Crystal & Space group & System & Functional & Remark & Result \\
\hline
a-HfO$_2$ with an OH site density of 6.7 sites/nm² & - & tetrakis(dimethylamido)hafnium adsorbed on a full inhibitor layer of hexanethiol (bound by HexSH + OH* → C6H13S* + H2O; 4.2 per nm²), less one molecule per cell,, supercell area of 1.19 nm² & r²SCAN+rVV10 & not checked against measurements; one patch of a glass that a learned potential made; the reference layer relaxed to a lower form & ΔE$_{ads}$ for the molecularly adsorbed state (negative = stable) -0.78 eV \\
diamond-cubic germanium & Fd-3m & interstitial O adjacent to interstitial O, at the measured lattice, charge 0, atom: O with 2 Ge at 1.79 to 1.81 Å, part of the defect & HSE06 ΔSCF on r²SCAN geometries & such values missed their lab check; one k-point can split like atoms by about 0.3 eV & O 1s BE shift referenced to the O_i defect with charge 0 0.25 eV \\
c-boron nitride & - & H-for-N substitution, net charge +1, 1 unpaired e⁻, 1E20 defects/cc, free-carrier scattering omitted & HSE06 (partly with r²SCAN force constants) + T-matrix and Boltzmann transport & the same calculation in r2SCAN missed its lab check on dopants that give free carriers; leaves out scattering by the defect's spin or reorientation; from a small supercell, whose images affect the defect strongly & avg. phonon-defect scattering rate (ΔM only, f = 3 THz) 0.022 ns⁻¹; avg. phonon-defect scattering rate (ΔM only, f = 4 THz) 0.068 ns⁻¹; avg. phonon-defect scattering rate (ΔM only, f = 6 THz) 0.33 ns⁻¹; avg. phonon-defect scattering rate (ΔM only, f = 8 THz) 1.0 ns⁻¹; avg. phonon-defect scattering rate (ΔM only, f = 12 THz) 4.4 ns⁻¹; avg. phonon-defect scattering rate (ΔM only, f = 16 THz) 16 ns⁻¹ \\
wurtzite cadmium selenide & P6$_3$mc & Hf-for-Cd substitution, under the most favourable growth conditions for the dopant, Δμ_Hf = -1.73 eV and Δμ_Cd = 0 eV relative to the elemental phases & r²SCAN+rVV10 with HSE06 band edges + a hydrogenic model with r²SCAN's band mass & not checked against measurements & defect formation energy at the valence band maximum (q = +1) 0.29 eV; defect formation energy at the valence band maximum (q = 0) 1.86 eV \\
Si(100)-(2×1), with one H on each dimer atom & - & reaction Si-H* + SiHCl3 → Si-Cl* + SiH2Cl2 (ligand's swap with surface hydrogen), 1.18 nm² cell & HSE06-D3(BJ)//r²SCAN+rVV10 with a ωB97M-V cluster correction & not checked against measurements & E$_a$ (from the adsorbed state) 1.74 eV; E(TS) − E(separated reactants) 1.31 eV; reverse activation energy relative to the adsorbed products 1.67 eV; overall ΔE‡ including the desorption step (greatest rise from any state to any that follows it) 1.74 eV \\
α-Ga2O3 & R-3c & Ta on Ga's site, charge +2 & r²SCAN & - & on-site spring constant k$_{min}$ of tantalum in the most compliant direction 30.9 eV/Å²; Ta self-force constant in the principal direction of intermediate stiffness 36.0 eV/Å²; Ta self-force constant along the stiffest principal axis 36.0 eV/Å² \\
extra tin atom in sp² amorphous BN & - & charge state +1, averaged over cells & HSE06 on r²SCAN geometries & not checked against measurements; the glass is a bond-switching model; a lower path may be missing; may be too low, as a lower state was found; charge or spin leaves the guest in some cells & diffusion barrier for 10 Å of travel starting at the global-minimum site 3.19 eV \\
interstitial Al in amorphous Ti$_{42}$Si$_8$N$_{50}$ & - & atom relaxed after insertion at the largest voids, unweighted mean over sites & PBEsol on r²SCAN geometries & not checked against measurements; a learned potential made the glass & E$_{sol}$ (ref. bulk Al) -0.58 eV \\
Si-Si bond cleavage in Si(SiH$_3$)$_2$(OH)-SiH$_3$ (a cluster model of silicon) by HF$_2$⁻ in aqueous solution & - & no further explicit waters, etchant at 1 mol/L, associative path & DLPNO-CCSD(T)/CBS//B3LYP-D4 plus ωB97M-V/SMD solvation & this method missed its lab check; the change with temperature is unreliable; with so few waters the separated reactants lie too high, so the etchant seems too reactive & log₁₀(k$_{TST}$/s⁻¹) per bond (80 °C, [etchant] = 1 M) 2.4 \\
α-cristobalite SiO2(101) with 4.9 single silanols per nm² & - & Cl atom (bonded to Zr; accepting an H bond from O; one of 4 alike) of intact adsorbed ZrCl4, coverage 0.61 per nm² & PBEsol ΔSCF on r²SCAN+rVV10 geometries & its lab check passed, but had no case like this & Cl 2p3/2 core-electron binding energy (CEBE) from the adsorbate-free substrate's vacuum level on a scale anchored to one measured line 204.07 eV \\
the reactant complex of the gas-phase oxidative addition Rh(EtCp) + HCl → RhH(EtCp)Cl & - & triplet & PW6B95-D3(BJ)//ωB97X-D3(BJ) & not checked against measurements & enthalpy change from the free reactants at 298 K -47.5 kJ/mol \\
adsorbed GaCl$_3$ on a bare α-Al$_2$O$_3$ (0001) surface & - & adsorbed without dissociation, 0.73/nm² & ωB97M-V//r²SCAN+rVV10 & not checked against measurements; counts from the monomer, though the vapour can be largely dimers & E$_{ads}$ (negative for stable adsorption) -4.57 eV \\
Si$_{0.5}$Ge$_{0.5}$(001)-(2×1):H, with the reaction site excluded from the H coverage & - & reaction Cl* + H* → HCl(g) (recombinative desorption) at neighbouring atoms of two dimers in one row (Si-Cl and Si-H), surface supercell of 2.46 nm² & HSE06-D3(BJ)//r²SCAN+rVV10 & r2SCAN+rVV10 missed its lab check on barriers; one random arrangement of the alloy & activation energy barrier (E$_a$) 2.99 eV; reverse activation energy from the adsorbed products 0.10 eV; E$_a$,overall incl. desorption (largest energy increase from any state to a later one) 3.19 eV \\
tetragonal P42/nmc ZrO$_2$ with Co substituting 3.12% of the cation sites and charge-compensating vacancies on 1.56% of the O sites & - & cell and ions relaxed to zero stress, single Zr$_{31}$CoO$_{63}$ SQS cell & r²SCAN+rVV10 & not checked against measurements & average high-frequency dielectric constant ε$_∞$ 5.09 \\
low-density amorphous structure of InGaZnO$_4$ at 5.24 grams per cubic centimetre & - & Ga atom (bonded to 4 O; 3.88 Å from the defect) at an O vacancy (charge 0; the missing O was bonded to 1 In and 2 Zn; nearest metals In at 1.7 Å, Zn at 1.7 Å, Zn at 2.9 Å, Ga at 3.1 Å and Ga at 3.3 Å) & LAK on r²SCAN geometries & such values missed their lab check; a learned potential made the glass & C_Q(⁷¹Ga) 27.8 MHz \\
a Si dangling bond (backed by three Si) near the interface of HfSiO4 on Si(001) & - & 0.7 Å into the Si from interface 1, the upper (001) face of Si against HfSiO4 & TASK & one site in one model; shallow levels aren't counted & charge state of lowest formation energy with E$_F$ at the silicon valence band edge 0.00 e; equilibrium charge state at E$_F$ = E$_C$ in Si -1 e \\
ZrRu$_3$C & Pm-3m & crystal structure from r2SCAN & r²SCAN+SOC + Boltzmann transport with a constant mean free path & the same calculation in r2SCAN missed its lab check; the mean Hall coefficient's sign depends on the scattering that is assumed & ordinary R$_H$ (295 K, B → 0) -0.257 ×10⁻¹⁰ m³/C \\
deposition reaction W(C$_6$H$_6$)$_2$ + Si$_2$H$_6$ → WSi$_2$ + 6 C$_2$H$_2$ + 3 H$_2$ (solid WSi$_2$, all other species gaseous) & - & - & ωB97M(2) with measured sublimation enthalpies and rev-vdW-DF2's formation energy of the solid & the same calculation in ωB97M-V missed its lab check & ΔH_298K for the reaction 9.63 eV \\
H at an O vacancy site in amorphous Ga Zn oxide with Ga and Zn in the atomic ratio 1:5 & - & H bound to a pair of Zn atoms at distances of 1.67 and 1.74 Å, q = -1, no O closer to H than the one at 2.90 Å & r²SCAN & a learned potential made the glass; this method's wavenumbers just missed their lab check & highest harmonic wavenumber of H 1390 cm^-1; Q$_B$(H) -0.43 e \\
bare GaN(10-10) & - & etch step (*N)2(*NH)GaCl → the surface without it + GaCl(g) (GaCl leaving; once the site has reacted with 1 HCl), 0.99 nm² cell & HSE06-D3(BJ)//r²SCAN+rVV10 & not checked against measurements; it's only for a move to another site & reaction energy (to the adsorbed products, before desorption) 3.66 eV \\
bilayer of α-In2Se3-type Ga2S3 (fourfold side up) on α-In2Se3-type Ga2S3 (fourfold side down) sliding from AbBcA BaCcB to AbBcA CbAaC stacking & - & sites labeled bottom to top, uppercase for anions and lowercase for cations & LDA & the same calculation in r2SCAN+rVV10 missed its lab check & Frenkel–Kontorova width of a shear-type domain wall 4.06 nm \\
breakdown of Ti(NH$_3$)F$_4$ already adsorbed on N/Ti-terminated TiN(100) into TiF$_4$* and NH$_3$* & - & - & harmonic transition-state theory on rev-vdW-DF2 & this method missed its lab check on barriers; a lower minimum than the products' lies just after the saddle & log10 of the site-normalized backward rate constant in s⁻¹ at unit coverages, 300 °C 4.8 \\
a free-standing (10-10) film of 6 cation layers cut from wurtzite (P63mc) AlN & - & 3×2 cell, bare & PBEsol on r²SCAN+rVV10 geometries & not checked against measurements & surface energy (mean of both faces) 2.4 J m⁻²; energy difference ΔE relative to the bulk P63mc wurtzite polymorph 377.6 meV per cation; magnitude of the vacuum-level step across the film 0.00 eV \\
atomic hydrogen adsorbed on ruthenium (0001) with CH preadsorbed at 9.8 per nm² & - & A = 1.02 nm² & rev-vdW-DF2 & - & nearest surface Ru distance from adsorbate H 1.84 Å \\
the gas-phase dissociative electron attachment e⁻ + TeCl(SMe) → TeCl⁻ + SMe & - & - & r²SCAN-D4//ωB97X-D3(BJ) & not checked against measurements & E$_{th}$ (thermochemical, 0 K) -0.03 eV \\
T-phase (P42/nmc) ZrO$_2$ (001) film with 6 layers of metal ions and vacuum on both sides & - & 2 adsorbed H$_2$O per face per 26 Å² surface unit cell, indices based on a 3.6 × 3.6 × 5.2 Å unit cell & r²SCAN+rVV10 & not checked against measurements; the film left that phase as it relaxed, and what it became depends on the search & surface excess energy per unit area relative to the parent crystal and gaseous H$_2$O at 0 K, averaged over both sides -0.195 J m⁻²; E − E$_{ref}$ (ref.: bulk monoclinic P21/c with isolated H$_2$O at 0 K) 8.4 meV per cation \\
thermal ALD of Mo on Mo(321) from Mo((CH3)3CN)2(N(CH3)2)2, then O3 & - & doses: 10 Pa for 2 s then 100 Pa for 10 s, with 5 s purges & a mean-field microkinetic model on r²SCAN+rVV10//rev-vdW-DF2 (worse than guessing on published processes) & this model missed its lab check; every site acts as a step edge in the model; the model has no sink for the precursor's carbon, so any that stays limits growth; saturation is unsure, as dense layers rebuild the surface; self-limited growth & net Mo loading per cycle at T = 400 °C 0.89 atoms/nm² \\
Sb2Te3 & R-3m & (0001) surface, tetradymite structure, 20.7 Å slab, relaxed in the 1×1 cell, cut between atomic planes 2.98 Å apart, with Te outermost on both sides & r²SCAN+rVV10 & may be a surface state & ionization potential (IP) of the highest occupied state 4.93 eV \\
O vacancy in amorphous HfO$_2$ stack with TaN(001) electrodes and 4.8 extra O per nm² & - & N = 8.0×10¹³ cm⁻², a-HfO$_2$ site coordinated to 3 Hf, 6.1 Å from the electrode's outermost plane at interface 2 & LAK & one site in one model; includes a wider rearrangement of the stack; a lone defect's would differ; not checked against measurements & formation energy with E$_F$ at the electrode Fermi level, relative to O$_2$ molecules 4.96 eV; gettering energy of this site's O at pre-existing N vacancies in the electrode (negative = favorable) 3.32 eV; ΔE for O transfer from this site to the nearest interface (negative = exothermic) 2.07 eV \\
beta-silicon nitride & - & interstitial Pt, spin state with total moment 1 μB for defect charge +1 and 0 μB for defect charge 0 & r²SCAN & such energies were too low in their lab check & classical (Franck-Condon) emission energy for radiative electron capture at charge +1 2.38 eV; vertical defect-to-conduction-band transition energy, initial charge 0 4.76 eV; vertical luminescence energy for valence-band hole capture, initial defect charge 0 0.23 eV; E$_{opt}$ (vertical), hole photoionization to the valence band from charge +1 2.61 eV \\
gas-phase reaction SiH3OCH(CH2N(CH3)2)(CH3) → CH3N(CH2)CH3 + SiH3OCHCH3 & - & - & optB88-vdW//PBE0-D3(BJ) & not checked against measurements & ΔH$_r$(T = 298 K) 305.6 kJ/mol \\
niobium metal & Im-3m & interstitial N, lowest-energy structure on the migration pathway & PBEsol & this method missed its lab check & lowest eigenvalue of the elastic dipole tensor (positive for lattice expansion) 6.0 eV; middle principal value of the elastic dipole tensor P$_{ij}$ (positive = expands the crystal) 6.0 eV; elastic dipole tensor, max. principal value (> 0 for expansion) 14.4 eV \\